Q: What does r²SCAN+rVV10 give for a supported Ti_5 cluster on a single layer of MoSe₂ (lowest in energy among the flat-lying isomers)?
A: The minimum Ti-Ti interatomic distance in the cluster is 2.78 Å, the closest contact with a surface Se atom is 2.37 Å, the qB(cluster) is 3.95 e, the cluster-projected net spin moment, Hirshfeld scheme is 0.0 Bohr magnetons and the cluster adhesion energy referenced to the unrelaxed gas-phase cluster in its supported shape (positive means bound) is 8.02 eV.